Computed values

## elementary step CH<sub>3</sub>CH<sub>2</sub>OH* ⟶ CH<sub>3</sub>CH<sub>2</sub>O* + H* on a Ru(0001) surface precovered with 2,3-dimethylbutadiene at 1.3 nm⁻², 1.59 nm² cell, dmbd: 2,3-dimethylbutadiene
optB88-vdW//rev-vdW-DF2 results
remark: the same calculation in rev-vdW-DF2 missed its lab check on clean surfaces' barriers
reaction barrier measured from the adsorbed reactant: 0.73 eV
reverse activation energy relative to the separately adsorbed products: 1.31 eV

## reaction Ni(Me-amd)* → Ni* + Me-amd* on Ni/Si-terminated NiSi(010) (axes b < a < c), Me-amd: N,N'-dimethylacetamidinate
optB88-vdW//rev-vdW-DF2 results
remark: the same calculation in rev-vdW-DF2 missed its lab check; the barrier may be too low, as DFT didn't follow the whole path
reaction barrier measured from the adsorbed reactant: 0.47 eV

## elementary step RhH(CO)<sub>4</sub>* → Rh(CO)<sub>4</sub>* + H* on CO-covered Rh(111) with 7.9 preadsorbed CO per nm², simulation cell of 1.01 nm² in the surface plane
rev-vdW-DF2 results
remark: this method missed its lab check on clean surfaces' barriers; a bond is so stretched that an adsorbate may be little more than its pieces; a ligand is bound by another atom than usual; a pose with a barely broken bond is lower; an adsorbed state may be short-lived; only an estimate, as no saddle converged
reaction barrier measured from the adsorbed reactant: 0.16 eV

## the reaction (CH3)2NNH2* → N(CH3)2* + NH2* on Mo(110) precovered with 10.7 F per nm², 1.12 nm² cell
rev-vdW-DF2 results
remark: this method missed its lab check on clean surfaces' barriers; the layer rearranges into a higher form than its reference, and a lower one may exist; the layer has a lower arrangement that the search missed
reaction barrier measured from the adsorbed reactant: 0.57 eV

## Al(C<sub>2</sub>H<sub>5</sub>)<sub>3</sub>* → Al(C<sub>2</sub>H<sub>5</sub>)<sub>2</sub>* + C<sub>2</sub>H<sub>5</sub>* on D0₂₃ ZrAl<sub>3</sub>(110) (Al-terminated)
r²SCAN+rVV10//rev-vdW-DF2 results
remark: the same calculation in rev-vdW-DF2 missed its lab check; it probably has a faster way to split; the saddle is mainly another motion than the bond's breaking; a reactant or product has no intact minimum; further bonds break past the saddle
reaction barrier measured from the adsorbed reactant: 0.02 eV
energy of the activated complex relative to the reactant in the gas phase: -1.52 eV

## SiH<sub>2</sub>I<sub>2</sub>(a) → SiHI<sub>2</sub>(a) + H(a) on Si-terminated Mo<sub>3</sub>Si(110) predosed to a coverage of 7.4 Br atoms/nm², simulation cell of 1.35 nm² in the surface plane
RPBE//rev-vdW-DF2 results
remark: the layer rearranges into a higher form than its reference, and a lower one may exist; only an estimate, as no saddle converged; the reactant is unbound in this method, so this means little
reaction barrier measured from the adsorbed reactant: 2.05 eV

## reaction SiHCl<sub>3</sub>* → SiCl<sub>3</sub>* + H* on Ni-terminated δ-Ni<sub>2</sub>Si(100) (axes b < a < c) precovered with 5.7 Cl per nm², simulation cell of 1.05 nm² in the surface plane
RPBE//rev-vdW-DF2 results
remark: the reactant is unbound in this method, so this means little
reaction barrier measured from the adsorbed reactant: 0.22 eV

## reaction Ir(EtCp)(cod)* → Ir(cod)* + (EtCp)* on Ir(211), cod: 1,5-cyclooctadiene
RPBE//rev-vdW-DF2 results
remark: an adsorbate's ring lies on the surface, and has nearly left its metal
reaction barrier measured from the adsorbed reactant: 0.15 eV

## surface reaction WOF<sub>4</sub>(ad) → WOF<sub>3</sub>(ad) + F(ad) on the Si termination of tetragonal WSi<sub>2</sub>(112) in the presence of preadsorbed Si (14.5 atoms per nm²), simulation cell of 1.24 nm² in the surface plane
rev-vdW-DF2 results
remark: this method missed its lab check on clean surfaces' barriers; an adsorbed state may be short-lived; the search may have missed a lower arrangement of the layer
reaction barrier measured from the adsorbed reactant: 0.35 eV

## SiH<sub>3</sub>OCH(CH<sub>3</sub>)<sub>2</sub>(a) → CH<sub>3</sub>CH(CH<sub>3</sub>)O(a) + SiH<sub>3</sub>(a), Ti<sub>5</sub>Si<sub>3</sub>(0001), Si/Ti termination
r²SCAN+rVV10//rev-vdW-DF2 results
remark: the same calculation in rev-vdW-DF2 missed its lab check; run without spin, with rev-vdW-DF2's change with spin added; the program warned about an electronic state; the barrier may be too low, as DFT didn't follow the whole path; it probably has a faster way to split
reaction barrier measured from the adsorbed reactant: 0.39 eV
energy of the activated complex relative to the reactant in the gas phase: -2.78 eV

## SiH<sub>3</sub>CH<sub>3</sub>(a) → SiH<sub>2</sub>CH<sub>3</sub>(a) + H(a) on Si-terminated CoSi<sub>2</sub>(111) predosed to a coverage of 5.4 Co atoms/nm², simulation cell of 1.12 nm² in the surface plane
RPBE//rev-vdW-DF2 results
remark: an adsorbed state may be short-lived; it may split as it lands; the saddle has no imaginary mode on a rigid slab
reaction barrier measured from the adsorbed reactant: 0.02 eV

## reaction Al(iPr-amd)Cl2* → Al(iPr-amd)Cl* + Cl* on Al-terminated NiAl(100), iPr-amd: N,N'-diisopropylacetamidinate
r²SCAN+rVV10//rev-vdW-DF2 results
remark: the same calculation in rev-vdW-DF2 missed its lab check
reaction barrier measured from the adsorbed reactant: 0.44 eV
energy of the activated complex relative to the reactant in the gas phase: -2.42 eV

## cyclo[CH(SiI<sub>2</sub>)CHCHCHCH]* → cyclo[CH(SiI)CHCHCHCH]* + I* step on hexagonal MoSi<sub>2</sub>(10-11) (Si termination)
RPBE//rev-vdW-DF2 results
remark: the surface itself rearranges; the saddle has no imaginary mode on a rigid slab; the barrier may be too low, as DFT didn't follow the whole path
reaction barrier measured from the adsorbed reactant: 0.11 eV

## Si<sub>3</sub>H<sub>8</sub>(ad) → SiH<sub>3</sub>SiHSiH<sub>3</sub>(ad) + H(ad) on Co/Si-terminated CoSi(100) precovered with CO at 3.4 × 10¹⁴ cm⁻², simulation cell of 1.17 nm² in the surface plane
r²SCAN+rVV10//rev-vdW-DF2 results
remark: the same calculation in rev-vdW-DF2 missed its lab check on clean surfaces' barriers; it may split as it lands; the barrier may be too low, as DFT didn't follow the whole path; the slab's lower magnetic state isn't used
reaction barrier measured from the adsorbed reactant: 0.19 eV

## reaction Mo(CH3C(CH2)(CH3)N)((CH3)3CN)(N(CH3)2)2* → Mo((CH3)3CN)(N(CH3)2)2* + CH3C(CH2)(CH3)N* on Si-terminated Mo5Si3(110)
r²SCAN+rVV10//rev-vdW-DF2 results
remark: the same calculation in rev-vdW-DF2 missed its lab check
reaction barrier measured from the adsorbed reactant: 1.14 eV

## dissociation of adsorbed SiH<sub>2</sub>I<sub>2</sub> into SiH<sub>2</sub>I* and I* on Si-terminated NiSi<sub>2</sub>(111) bearing 1.7 PF<sub>3</sub> per nm², simulation cell of 1.15 nm² in the surface plane
r²SCAN+rVV10//rev-vdW-DF2 results
remark: the same calculation in rev-vdW-DF2 missed its lab check on clean surfaces' barriers; an adsorbed state may be short-lived; only an estimate, as no saddle converged
reaction barrier measured from the adsorbed reactant: 0.21 eV
reverse activation energy relative to the separately adsorbed products: 1.60 eV

## the reaction Mo(NH3)(PF3)2* → Mo(NH3)(PF3)* + PF3* on Mo/N-terminated β-Mo2N(001)
rev-vdW-DF2 results
remark: this method missed its lab check; the path may rise further; only an estimate, as no saddle converged; further bonds break past the saddle; the top lies below the separated reactants or products
reaction barrier measured from the adsorbed reactant: 0.00 eV

## Pt(111) surface reaction AlH<sub>3</sub>(N(CH<sub>3</sub>)<sub>3</sub>) → AlH<sub>3</sub> + N(CH<sub>3</sub>)<sub>3</sub> (all species adsorbed)
RPBE//rev-vdW-DF2 results
remark: the path may rise further; it probably has a faster way to split; only an estimate, as no saddle converged; further bonds break past the saddle; the reactant is unbound in this method, so this means little
reaction barrier measured from the adsorbed reactant: 0.38 eV

## elementary step RhCl(CO)<sub>2</sub>* → RhCl(CO)* + CO* on RhAl(110) (Al/Rh termination) precovered with 11.9 H per nm², simulation cell of 1.01 nm² in the surface plane
r²SCAN+rVV10//rev-vdW-DF2 results
remark: the same calculation in rev-vdW-DF2 missed its lab check on clean surfaces' barriers; the saddle has no imaginary mode on a rigid slab
reaction barrier measured from the adsorbed reactant: 0.98 eV
energy of the activated complex relative to the reactant in the gas phase: -2.26 eV
ΔΔE_TS (covered − clean, each vs. gas phase): 1.23 eV

## reaction Cu(CH3)* → Cu* + CH3* on Al/Cu-terminated θ-CuAl2(101)
optB88-vdW//rev-vdW-DF2 results
remark: the same calculation in rev-vdW-DF2 missed its lab check
reaction barrier measured from the adsorbed reactant: 0.00 eV

## the reaction CH2CC* → CHCC* + H* on Al/Cu-terminated η2-CuAl(001) (axes b < c < a)
rev-vdW-DF2 results
remark: this method missed its lab check
reaction barrier measured from the adsorbed reactant: 1.24 eV